Al2BP3 [Cm], neutral Al-on-P antisite defect (Al_P) (site 2 of 6), 72-atom cell
functional: r²SCAN
largest shift of a host atom: 0.275 Å

Sn4VSe10 [C2/m], 2D sheet, 2 layers
functional: r2SCAN+D3(BJ)
remark: doubtful: the cells may differ in a second way, such as a distortion that only some of them made, so their differences needn't come from the stated change
net magnetic moment: 0.07 μB per atom

SrGe2As2 [R-3m], sheet, 1 layer
functional: DFT-LDA
cleavage energy: 0.94 J/m²

YNbN2 [Pnma], (010) surface, 8.1 Å film
functional: r²SCAN
mean distance to the nearest neighbour: 2.107 Å
distance between the film's outermost nuclei: 6.492 Å
shortest distance between two atoms: 1.967 Å

Na2KSbCl6 [R3], neutral vacancy on the Cl sublattice (V_Cl) (4-fold site), 30-atom cell, from the pure elements
functional: HSE
remark: doubtful: it includes the strain energy of another functional's geometry
formation energy: 2.59 eV

NbRuO4 [P-421m]
functional: GGA-PBEsol
elastic constant C33: 398.1 GPa
elastic constant C44: 109.8 GPa
Poisson's ratio (Hill average): 0.322
longitudinal speed of sound in a polycrystal: 8.001 km/s
transverse speed of sound in a polycrystal: 4.102 km/s
elastic Debye temperature: 616.3 K

Zr2HfSe3TeS2 [Cm]
functional: HSE06+D3(BJ)
theoretical band gap: 0.53 eV

Bi2AgPt [P-3m1], (10-10) face, 7.7 Å film
functional: HSE
remark: doubtful: it includes the strain energy of another functional's geometry
surface energy: 0.56 J/m²

Co5Mo [P-62m], (10-10) face, 7.5 Å film
functional: DFT-LDA
work function: 4.46 eV

Al4CuAg2 [Imm2]
functional: r²SCAN
lattice constant a: 2.815 Å
lattice constant b: 3.863 Å
lattice constant c: 19.96 Å

NiRhLaSi2 [I-4m2], (100) face, 4.1 Å film
functional: GGA-PBEsol
work function: 3.92 eV

Al4FeMn3 [P4/mmm], substitutional Ni impurity at the Fe site (Ni_Fe), 1 in 4
functional: r²SCAN
remark: doubtful
density of states within about 0.4 eV of the Fermi level: 0.530 states/eV per atom
spin polarisation near the Fermi level: -34.63 %
net spin moment of the cell: 30.1 μB
largest spin moment on one atom: 2.741 μB

Ni3PtGe2 [P4mm], substitutional Ga impurity at the Ge site (Ga_Ge) (next to 5 Ni and 4 Pt), 1 in 8
functional: HSE
remark: doubtful: it includes the strain energy of another functional's geometry
substitution energy: -0.37 eV

Zn3Sn2O7 [Cmc21]
functional: HISS
theoretical widest gap near the Fermi level: 4.040 eV
theoretical gap between filled and empty levels: 4.040 eV

PdRhSc2 [P4/mmm], (110) face, 9.0 Å film
functional: r²SCAN
mean distance to the nearest neighbour: 2.719 Å
distance between the film's outermost nuclei: 6.920 Å
shortest distance between two atoms: 2.614 Å

Pd2GeO6 [C2/m]
functional: HLE16
hole mass (harmonic mean over directions): 2.957 m_e

Mo2Ta [I4/mmm]
functional: GGA-PBEsol
density of states within about 0.4 eV of the Fermi level: 0.471 states/eV per atom

GaIn2BSb4 [Pm]
functional: r²SCAN
volume: 29.0 Å³ per atom

MoN2 [P-6m2], substitutional Se impurity at the N site (Se_N), 1 in 36
functional: r2SCAN+SOC
substitution energy: 5.12 eV

SnPt3SeS7 [Cm], neutral vacancy on the Pt sublattice (V_Pt) (site 1 of 3), 24-atom cell, from the pure elements
functional: DFT-LDA
remark: doubtful: it includes the strain energy of another functional's geometry
formation energy: 3.91 eV

MoIr3 [P63/mmc]
functional: DFT-LDA
density of states within about 0.4 eV of the Fermi level: 0.630 states/eV per atom

Ta2TiHfGe2 [I4mm]
functional: GGA-PBEsol
elastic constant C33: 330.8 GPa
elastic constant C44: 66.09 GPa
Poisson's ratio (Hill average): 0.338

Nb2Ag2SeS5 [Cm]
functional: PET-OMAD-S (machine-learned potential)
bulk modulus: 91 GPa

melilite-type Nd2Be2SiO7, (100) face, 3.7 Å film
functional: HISS
electron affinity: 1.51 eV

Mo4WN5 [P-6m2], neutral vacancy on the N sublattice (V_N) (site 2 of 3), 40-atom cell
functional: SOGGA
density of states within about 0.4 eV of the Fermi level: 0.514 states/eV per atom

MnCaSrSe3 [Cmcm], substitutional I impurity at the Se site (I_Se) (6-fold site), 1 in 18
functional: optPBE-vdW
remark: not the ground state
net spin moment of the cell: 29 μB
largest spin moment on one atom: 4.112 μB

GaZn3Au4Sr2 [C222]
functional: GGA-PBEsol
lattice constant a: 6.443 Å
lattice constant b: 6.478 Å
lattice constant c: 9.975 Å

SnZnO3 [Pnc2], (010) face, 7.8 Å film
functional: r²SCAN
ionization potential: 5.98 eV

Sn2Tl4La3 [C2/m]
functional: TM
density of states within about 0.4 eV of the Fermi level: 0.377 states/eV per atom

Ir12VHf3 [P4/mmm], substitutional Au impurity at the Ir site (Au_Ir) (site 2 of 5), 1 in 24
functional: r²SCAN
lattice constant a: 3.920 Å
lattice constant c: 15.64 Å
mean distance from the doped site to its 12 nearest neighbours: 2.721 Å
change in volume per atom: 0.510 %

Bi4AuPd [P21/c], (010) face, 10.2 Å film
functional: GGA-PBEsol
work function: 3.92 eV

ScYSb [P4/nmm], (100) face, 8.6 Å film
functional: DFT-LDA
density of states within about 0.2 eV of the Fermi level: 1.264 states/eV per atom